Computed values

Calculations on L10 NiPd [P4/mmm] with PET-OMat-S (machine-learned potential) yield a Voigt–Reuss–Hill shear modulus of 65.74 GPa, a Hill Young's modulus EH of 175.3 GPa, a C11 of 267.0 GPa, a C12 of 106.7 GPa, a C13 of 154.4 GPa and a C33 of 211.2 GPa.